DFT results

## Pt4NiCu4, (001) film, about 7 Å thick (on the ordered crystal's own axes), with Li for the outermost Cu
HSE06 results
calculated band gap E<sub>g</sub>: 0.00 eV

## SnHfSc, (100) film, thickness ≈ 8 Å, indexed as {110} in the underlying tetragonal cell
PBEsol results
a-axis length: 4.184 Å
b: 7.750 Å
average distance from each atom to its closest neighbor: 2.927 Å
vertical height h between the lowest and highest atoms: 6.426 Å

## D03 GaFe<sub>3</sub> [#225], zirconium substituting for iron (Zr<sub>Fe</sub>) (next to 8 Fe), 1/24 substitution
r²SCAN+rVV10 results
remark: doubtful: it includes the strain energy of another functional's geometry
substitution energy E<sub>sub</sub>: 0.59 eV

## Bi<sub>2</sub>CaF<sub>8</sub> [#139], (101) surface plane, t<sub>film</sub> = 10.0 Å
PBEsol results
ionisation energy: 7.73 eV

## CuYSb<sub>2</sub> [#129], (100) surface plane, t<sub>film</sub> = 6.4 Å
PBEsol results
work function Φ: 4.22 eV

## Rh5Al [P4/mmm], (101) surface, 10.6 Å film
r²SCAN+SOC results
electronic density of states near the Fermi level (within about 0.2 eV): 1.176 states/eV per atom

## Ga<sub>5</sub>As<sub>3</sub>Sb<sub>2</sub> [#8], neutral gallium vacancy (V<sub>Ga</sub>) (next to 4 As), simulation box of 30 atoms
HSE06 results
calculated max. energy gap near E<sub>F</sub>: 0.727 eV
calculated electronic gap between occupied and empty levels: 0.000 eV
lab value: GaAs0.6Sb0.4 (alloy, F-43m): band gap 0.95 eV (298 K, E0 transition; flash-evaporated films and bulk samples, optical measurement)

## Al<sub>11</sub>NbTi<sub>4</sub> [#99], neutral aluminum vacancy (V<sub>Al</sub>) (site 4 of 7), 64-atom cell, chemical potentials of the pure elements
vdW-DF results
remark: doubtful: it includes the strain energy of another functional's geometry
ΔE<sub>f</sub>: 1.96 eV